Computed values

PET-OMat-S (machine-learned potential) gives Al2PAs (P3m1) a V/N of 22.2 Å³/atom.